DFT results

Crystal & Space group & System & Method & Remark & Substitution energy [eV] \\
\hline
zinc-blende indium(III) nitride & - & ruthenium substitutional on indium (Ru$_{\mathrm{In}}$), on 1 of 16 sublattice sites & vdW-DF3-opt1 & doubtful & 2.28 \\
Mg3N2 & Ia-3 & Se substituting for Mg, 1 in 24 & HSE06 & - & 4.71 \\
Al$_3$NiRhRu & P4mm, tetragonal & germanium substitutional on aluminum (Ge$_{\mathrm{Al}}$) (next to 6 Al, 4 Ni and 4 Ru), on 1 of 12 sublattice sites & HSE06 & - & 0.88 \\
gold difluoride (AuF$_2$) & Cmce, orthorhombic & zinc substitutional on gold (Zn$_{\mathrm{Au}}$), on 1 of 8 sublattice sites & PET-OMat-S (machine-learned potential) & doubtful: it includes the strain energy of another functional's geometry & -3.34 \\
hcp ruthenium metal & P6$_3$/mmc, hexagonal & vanadium at a substitutional site, on 1 of 36 sublattice sites & PET-MAD-S 1.6 (machine-learned potential) & - & -0.76 \\
MgZn3STe3 & Amm2 & Se substituting for S, 1 in 4 & HSE06 & doubtful: it includes the strain energy of another functional's geometry & -0.15 \\
Zn$_2$Rh$_4$TiMg & P4/mmm, tetragonal & cadmium substitutional on zinc (Cd$_{\mathrm{Zn}}$) (site 1 of 2), on 1 of 8 sublattice sites & PET-MAD-S 1.6 (machine-learned potential) & - & 1.10 \\
beta′-molybdenum(VI) oxide & P2$_1$/c, monoclinic & ruthenium substitutional on molybdenum (Ru$_{\mathrm{Mo}}$) (site 2 of 2), on 1 of 8 sublattice sites & MS1 & doubtful: it includes the strain energy of another functional's geometry & 5.63 \\
Na2BeGeSe4 & I-4 & Bi substituting for Ge, 1 in 4 & SCAN+rVV10 & doubtful: it includes the strain energy of another functional's geometry & 1.47 \\
CuSbSe & P2$_1$3, cubic & arsenic substitutional on antimony (As$_{\mathrm{Sb}}$), on 1 of 8 sublattice sites & PET-OMat-S (machine-learned potential) & - & 0.19 \\
MnCo2Ge & Fm-3m & Zn substituting for Ge, 1 in 8 & N12 & doubtful: it includes the strain energy of another functional's geometry & 1.02 \\
ordered Ta$_{0.75}$Nb$_{1.25}$C & P3m1, trigonal & scandium substitutional on tantalum (Sc$_{\mathrm{Ta}}$) (site 1 of 3), on 1 of 12 sublattice sites & r2SCAN+rVV10+SOC & doubtful: it includes the strain energy of another functional's geometry & 0.54 \\
La3Te4 & I-43d & I substituting for Te, 1 in 16 & r2SCAN & - & 0.81 \\
CaCr2HfO6 & R3 & Ni substituting for Cr (site 1 of 2), 1 in 8 & r2SCAN & - & 3.71 \\
Al$_2$Ag$_2$Co & I4mm, tetragonal & gallium substitutional on aluminum (Ga$_{\mathrm{Al}}$) (12-fold site), on 1 of 10 sublattice sites & HSE06 & doubtful & 0.23 \\
Ga2AlNP2 & Cm & In substituting for Ga (site 1 of 4), 1 in 12 & PET-MAD-S 1.6 (machine-learned potential) & - & 0.21 \\